Simulation summary

Task: estimate the CHGNet 0.3.0 (machine-learned potential) result for BaSrNiO3 (space group Imm2).
Answer: average volume per atom 16.4 Å³ per atom

Q: What does rev-vdW-DF2 give for the Rh-Al compound RhAl3 (space group Pm-3m)?
A: The average volume per atom is 14.5 Å³ per atom.

Task: estimate the DFT (PBEsol) result for the indium gallium aluminum antimonide InGaAl2Sb4 (space group Pmm2).
Answer: average volume per atom 30.3 Å³ per atom

Q: What does DFT (PBE) give for the Li-Zr-Nb-Ag compound LiZrNbAg (space group Pmm2) (+1% biaxial strain parallel to (100))?
A: The average volume per atom is 18.5 Å³ per atom.